Calculations on N on O's site next to interstitial H in cubic Y2O3 (space group Ia-3) (charge 0, atom: Y with 5 O at 2.26 to 2.30 Å, 1 N at 2.31 Å and 1 H at 2.35 Å, 2.3 Å from the defect) with HSE06 ΔSCF on r2SCAN geometries (remark: such values missed their lab check, which had only other elements) yield a core-level Y 3d binding-energy shift (relative to the same site in the perfect crystal) of -0.28 eV and a core-level Y 3d binding-energy shift (relative to the mean over Y's sites in the perfect crystal) of -0.30 eV.